DFT results

* Sn$_2$BeMgP$_4$ in I$\bar{4}$: ensemble Monte Carlo (on r2SCAN's valleys corrected by HSE06) drift velocity of electrons in an electric field of 100 kV/cm 0.80 10⁷ cm/s
* HgMgGe$_2$P$_4$ in I$\bar{4}$: ensemble Monte Carlo (on r2SCAN's valleys corrected by HSE06) drift velocity of electrons in an electric field of 100 kV/cm 0.82 10⁷ cm/s
* Y$_2$TeSe$_2$ in Immm: ensemble Monte Carlo (on r2SCAN's valleys corrected by HSE06) drift velocity of electrons in an electric field of 100 kV/cm 0.70 10⁷ cm/s
* chalcopyrite SnBeP$_2$: ensemble Monte Carlo (on r2SCAN's valleys corrected by HSE06) drift velocity of electrons in an electric field of 100 kV/cm 1.14 10⁷ cm/s